BaCd4As3 [R-3m], wavelength: 1550, thickness: 10 by DFT (r2SCAN) → contrast of the reflectance between polarisations at 1550 nm 42 points